First-principles data

HSE06 on r²SCAN geometries predicts that ZnO (P63mc) with Se on 6.25% of the O sites (2.6×10²¹ cm⁻³) (periodic array of neutral dopants, at the undoped r2SCAN lattice, no spin-orbit coupling) (remark: not checked against measurements; the valence band edge is ill-defined) has a computed mean energy of the second-lowest Se p level in the gap (above the valence band edge) of 0.780 eV, a computed bottom of the second-lowest Se p level in the gap (above the valence band edge) of 0.710 eV, a computed top of the second-lowest Se p level in the gap (above the valence band edge) of 0.960 eV, a filling of the second-lowest Se p level in the gap of 100 % and a share on Se of the second-lowest Se p level in the gap of 38 %.